Computed values

transition-state theory on HSE06-D3(BJ)//r2SCAN+rVV10 gives the reaction O-[C4H12NSi]* + HfI4 → O-HfI3* + [C4H12NSi]I at a full inhibitor layer of bis(dimethylamino)dimethylsilane (bound by SiMe2(NMe2)2 + H* → SiC4H12N* + C2H7N; 2.1 per nm²) on amorphous SiO₂ with 4.1 OH per 100 Å² of surface (1.45 nm² slab cell, gas phase at 10 Pa) (remark: not checked against measurements; one patch of a glass that a learned potential made; the slab has a lower form; with estimated vibrations) a log10(r_net / s⁻¹) per site at 150 °C, competing reactions neglected of -10.5, a log10(r_net / s⁻¹) per site at 250 °C, competing reactions neglected of -8.9 and a log10(r_net / s⁻¹) per site at 350 °C, competing reactions neglected of -7.7.

transition-state theory on optB88-vdW//r2SCAN+rVV10 gives the reaction [C4H9S]* + TiCl4 → Cl* + [C4H9S]TiCl3 at a full inhibitor layer of butanethiol (bound by BuSH → C4H9S* + ½ H2; 5.7 per nm²) on Ru(0001) (clean surface) (1.57 nm² slab cell, gas phase at 10 Pa) (remark: not checked against measurements; from a constrained structure, not a true saddle; the separated products may be too high; the top may be a constrained point on the way into the layer; with estimated vibrations) a log10(r_net / s⁻¹) per site at 150 °C, competing reactions neglected of -23.3, a log10(r_net / s⁻¹) per site at 250 °C, competing reactions neglected of -18.9 and a log10(r_net / s⁻¹) per site at 350 °C, competing reactions neglected of -15.9.

transition-state theory on optB88-vdW//r2SCAN+rVV10 predicts that the reaction N-H* + SiMe2(C2H4CF3)(NMe2) → N-SiMe2(C2H4CF3)* + HNMe2 (SiMe2(C2H4CF3)(NMe2) = (dimethylamino)dimethyl(3,3,3-trifluoropropyl)silane) on amorphous Si3N4 with 4.3 NH2 and 4.3 NH per nm² (1.16 nm² cell, gas at 10 Pa) (remark: r2SCAN+rVV10 missed its lab check on sticking probabilities; its edge-sharing tetrahedra may be unusually reactive; one patch of a glass that a learned potential made; the slab has a lower form) has a log10(r_net / s⁻¹) per site at 150 °C, competing reactions neglected of -8.5, a log10(r_net / s⁻¹) per site at 250 °C, competing reactions neglected of -7.6, a log10(r_net / s⁻¹) per site at 350 °C, competing reactions neglected of -7.0 and a log10(r_net / s⁻¹) per site at 450 °C, competing reactions neglected of -6.5.

transition-state theory on HSE06-D3(BJ)//r2SCAN+rVV10 gives the reaction Si(nBu)(OH)3 → Si(nBu)(OH)2* + OH* (Si(nBu)(OH)3 = butyltrihydroxysilane) on amorphous HfO₂ with 6.7 OH per 100 Å² of surface (1.19 nm² slab cell, gas phase at 10 Pa) (remark: r2SCAN+rVV10 missed its lab check on sticking probabilities; one patch of a glass that a learned potential made; other bonds change too; the product can fall back, so it assumes a further step that takes 1 s; with estimated vibrations) a log10(r_net / s⁻¹) per site at 150 °C, competing reactions neglected of -8.7, a log10(r_net / s⁻¹) per site at 250 °C, competing reactions neglected of -7.0, a log10(r_net / s⁻¹) per site at 350 °C, competing reactions neglected of -6.7 and a log10(r_net / s⁻¹) per site at 450 °C, competing reactions neglected of -7.9.

transition-state theory on rev-vdW-DF2//r2SCAN+rVV10 predicts that the reaction Mo(NMe2)4 → Mo(NMe2)3* + NMe2* (Mo(NMe2)4 = tetrakis(dimethylamido)molybdenum) at a full inhibitor layer of acetylacetone (enol) (bound by Hacac → C5H7O2* + ½ H2; 2.7 per nm²), less one molecule per cell, on bare W(110) (1.48 nm² cell, gas at 10 Pa) (remark: not checked against measurements; from a constrained structure, not a true saddle; its electronic state is in doubt; the product can fall back, so it assumes a further step that takes 1 s; the top may be a constrained point on the way into the layer; with estimated vibrations) has a log10(r_net / s⁻¹) per site at 150 °C, competing reactions neglected of -19.2, a log10(r_net / s⁻¹) per site at 250 °C, competing reactions neglected of -19.0 and a log10(r_net / s⁻¹) per site at 350 °C, competing reactions neglected of -18.8.

transition-state theory on r2SCAN+rVV10 gives the reaction MoCp2H2 → C10H11Mo* + H* (by C-H scission, with the H going to the surface's N; MoCp2H2 = bis(cyclopentadienyl)dihydridomolybdenum) on clean (100) surface of TiN (1.16 nm² slab cell, gas phase at 10 Pa) (remark: this method missed its lab check on sticking probabilities; a higher saddle may lie on the way; crowded by its periodic images; the adsorbed molecule has a nearly broken bond; the product can fall back, so it assumes a further step that takes 1 s; with estimated vibrations) a log10(r_net / s⁻¹) per site at 150 °C, competing reactions neglected of -12.3, a log10(r_net / s⁻¹) per site at 250 °C, competing reactions neglected of -9.8, a log10(r_net / s⁻¹) per site at 350 °C, competing reactions neglected of -8.1 and a log10(r_net / s⁻¹) per site at 450 °C, competing reactions neglected of -6.9.

transition-state theory on optB88-vdW//r2SCAN+rVV10 predicts that the reaction Mo(cht)(CO)3 → Mo(cht)(CO)2* + CO (Mo(cht)(CO)3 = tricarbonyl(cycloheptatriene)molybdenum) at a full inhibitor layer of aniline (bound by aniline + OH* → C6H6N* + H2O; 4.5 per nm²), less one molecule per cell, on amorphous Al2O3 with 7.2 OH per nm² (1.11 nm² cell, gas at 10 Pa) (remark: not checked against measurements; from a constrained structure, not a true saddle; one patch of a glass that a learned potential made; the final products' energy is unknown; the slab has a lower form; with estimated vibrations) has a log10(r_net / s⁻¹) per site at 150 °C, competing reactions neglected of -49.8, a log10(r_net / s⁻¹) per site at 250 °C, competing reactions neglected of -40.7 and a log10(r_net / s⁻¹) per site at 350 °C, competing reactions neglected of -34.5.

transition-state theory on optB88-vdW//r2SCAN+rVV10 gives the reaction [C4H10N]* + HfCl4 → Cl* + [C4H10N]HfCl3 at a full inhibitor layer of butylamine (bound by BuNH2 → C4H10N* + ½ H2; 6.1 per nm²), less one molecule per cell, on bare Cu(111) (1.48 nm² cell, gas at 10 Pa) (remark: not checked against measurements; from a constrained structure, not a true saddle; the top may be a constrained point on the way into the layer; with estimated vibrations) a log10(r_net / s⁻¹) per site at 150 °C, competing reactions neglected of -5.8, a log10(r_net / s⁻¹) per site at 250 °C, competing reactions neglected of -4.7 and a log10(r_net / s⁻¹) per site at 350 °C, competing reactions neglected of -3.9.